Simulation summary

HSE06 on r²SCAN geometries run on amorphous form of InGaZnO4, O atom (bonded to 1 In, 1 Ga and 2 Zn; 2.95 Å from the defect) at an O vacancy (charge +2; the missing O was bonded to 2 In and 1 Zn; nearest metals Zn at 2.1 Å, In at 2.2 Å, In at 2.4 Å, Ga at 3.1 Å and Ga at 3.4 Å) (remark: such values missed their lab check; a learned potential made the glass) finished: ¹⁷O NMR quadrupolar coupling parameter C_Q = 3.58 MHz